compound, space group, functional, remark, result
In₅Rh₂Sc₄, P2/m, DFT (r2SCAN), -, "plasma frequency 3.68 eV; vF,rms 4.59 ×10⁵ m/s; interconnect figure of merit ρλ 18.4 ×10⁻¹⁶ Ω m²; lowest free-carrier plasma energy 2.70 eV; largest principal plasma frequency 4.70 eV; ρλ product along the best axis 12.7 ×10⁻¹⁶ Ω m²"
Ga₂InNaI₄, P2/m, r²SCAN+rVV10, -, CBM effective mass 0.29 mₑ
Ce₂SbS₅Br, P2₁/c, DFT (r2SCAN), -, Ce-projected spin moment magnitude from a calculation with spin-orbit coupling 0.99 Bohr magnetons; total spin moment (SOC included) 1.98 μB per formula unit
Ti₄C₃O, Cmmm, DFT (r2SCAN), -, stiffness coefficient c11 500 GPa; stiffness coefficient c12 125 GPa; stiffness coefficient c13 137 GPa; stiffness coefficient c22 530 GPa; stiffness coefficient c23 125 GPa; stiffness coefficient c33 513 GPa
AlTa₈, I4/mmm, DFT (r2SCAN), -, minimum Ta–Al interatomic distance 2.84 angstrom; minimum Ta–Ta interatomic distance 2.84 angstrom
Au₅AgPd₆, Cmmm, DFT (r2SCAN), -, volume 16.3 Å³/atom
Al₅Mn, P6₃22, DFT (r2SCAN), "metallic, and in good metals electrons carry most of the heat", Pugh ratio (K/G) 1.26; longitudinal wave velocity 6.94 km/s; S-wave velocity VS 4.31 km/s; Debye velocity 4.75 km/s; Debye temperature θD 574 K; lower limit of lattice thermal conductivity 1.4 W/(m K)
USrRb₂Te₄, P2/m, r²SCAN+rVV10, -, energy above the convex hull 1 meV/atom; cohesive energy (E_coh) 3.88 eV/atom; density ρ 5.28 g/cm^3; ΔEf with SOC -1.417 eV/atom